First-principles data

* w-BN, biaxially strained by -3.6% in the (10-10) plane: PET-OMat-S (machine-learned potential) energy relative to the unstrained cell 52.30 meV/atom, mean in-plane stress, positive in tension -41.85 GPa
* LiBSiO4 (I-4), +1.6% biaxial strain in the (001) plane: PBEsol energy relative to the unstrained cell 1.827 meV/atom, mean in-plane stress, positive in tension 2.264 GPa
* hexagonal Na3P, biaxially strained by -2% in the (0001) plane: PBEsol energy relative to the unstrained cell 5.680 meV/atom, mean in-plane stress, positive in tension -1.611 GPa
* C54-TiSi2, +0.75% uniaxial deformation along [010]: MACE-MPA-0 (machine-learned potential) energy relative to the unstrained cell 0.580 meV/atom, uniaxial stress, positive in tension 1.771 GPa